Ag2ClBr in R-3m, (11-20)-oriented surface, 7.9 Å thin film / GGA-PBEsol / average nearest-neighbor distance: 2.630 Å / film thickness measured between the outermost atomic centers: 6.343 Å / minimum distance between any two atoms: 2.596 Å
diiron boride in I4/mcm, manganese incorporated on the iron sublattice, 25% Mn substitution / GGA-PBEsol / lattice parameter a: 5.000 Å / unit cell dimension c: 4.116 Å / average of the 15 shortest interatomic distances from the doping site: 2.450 Å / per-atom volume change ΔV/V_0: -0.388 %
divanadium hydride in I41/amd, neutral nitrogen interstitial, 24-atom supercell / GGA-PBEsol / displacement d_max of the most displaced host atom: 2.421 Å
zirconium titanate in Pmma, (100)-oriented surface, 5.8 Å thin film / LDA+U / electron affinity (EA): 4.07 eV